DFT results

Within r2SCAN, silver diffusing interstitially in monoclinic ZnGaInO4 (P2/m) (with its cations ordered, path: the lowest for long-range travel along one line, charge +1) (remark: not checked against measurements) is found to have an activation energy for migration of 0.39 eV.
the breaking of the P–O linkage by HF in water for phosphosilicate glass modeled as the PO(OH)2-OSi(OH)3 cluster (1 M etchant, 3 more waters treated explicitly, associative channel) was studied in LC-ωPBE-D3(BJ)/SMD//B3LYP-D4 (remark: this method missed its lab check), where its ΔG of the reactant complex vs. separated reactants (25 °C) equals -4.9 kJ/mol, its ΔG‡(TS1) vs. separated reactants (P–F formation + H transfer, 25 °C) equals 79.7 kJ/mol, its free energy of the adduct intermediate relative to the isolated reactants at 25 °C equals 57.8 kJ/mol, its Gibbs free energy of TS2 (P–O bond cleavage with 2 H transfers) relative to the separated reactants at 25 °C equals 107.9 kJ/mol and its Gibbs free energy of the product complex relative to the separated reactants at 25 °C equals 7.8 kJ/mol.